Calculations on ScPtZn (Cmcm) with r2SCAN meta-GGA yield a volume of 17.1 Å³/atom.

With r2SCAN meta-GGA, we obtain for Y3Cu2Ga9 (Immm) a volume of 17.8 Å³/atom.